Calculated properties

Task: estimate the r²SCAN result for an O vacancy with added F near the Al2O3/Al0.25Ga0.75N(0001) interface (Al2O3/Al0.25Ga0.75N interface #2 (N-polar, (000-1)), 1.1 Å on the amorphous Al2O3 side) (remark: one site in one model; a nearby site is lower; a lower state of another sort isn't counted; a lower structure may be missing; not checked against measurements).
Answer: F binding energy (positive if bound) relative to interstitial F 5.2 Å into amorphous Al2O3, Fermi level at the VBM of Al0.25Ga0.75N 3.46 eV